crystal  space group  system  method  remark  result
Li₅PTe  P4/mmm, No. 123  -  DFT (r2SCAN)  -  average electron effective mass 0.43 m_0
Hf₂W₃Ni intermetallic  C2, No. 5  at 8 GPa  HSE12s  -  mean atomic volume 16.4 Å^3/atom
ScTi₂Cr₃ intermetallic  P4/mmm, No. 123  +3.6% biaxial (001) strain at constant perpendicular cell length  DFT-PBEsol  doubtful  mean nearest-neighbor separation 2.721 Å; smallest first-neighbour distance of chromium 2.667 Å; maximum first-shell bond length around chromium 3.199 Å
SrPtCuZn intermetallic  R3m, No. 160  -  PET-OMat-S (machine-learned potential)  -  C44 12.39 GPa; polycrystalline Poisson's ratio ν (Hill average) 0.306; polycrystalline longitudinal elastic wave velocity v_l 3.268 km s⁻¹; polycrystalline shear wave velocity 1.729 km s⁻¹; Debye temperature Θ_D from the average sound velocity 204.9 K